| Formula | Space group | Theory | Formation energy of a 5 nm particle, from slabs that a learned potential relaxed and DFT didn't [eV per atom] |
|---|---|---|---|
| CrF₃ | R3̄c, No. 167 | r2SCAN+U, with faces that a learned potential relaxed and DFT didn't | -2.936 |
| DyO₄Rb₅ | Pbca, No. 61 | r2SCAN, with faces that a learned potential relaxed and DFT didn't | -1.740 |
| BaO₃Zn₂ | Cmc2₁, No. 36 | r2SCAN, with faces that a learned potential relaxed and DFT didn't | -1.928 |
| Ba₂O₅W | Pnma, No. 62 | r2SCAN+rVV10, with faces that a learned potential relaxed and DFT didn't | -2.922 |